Computed values

Q: What does GGA-PBE give for a hcp nickel(11-20) slab [P63/mmc, #194] (3.7 Å thick)?
A: The net magnetization is 0.8 Bohr magnetons per atom.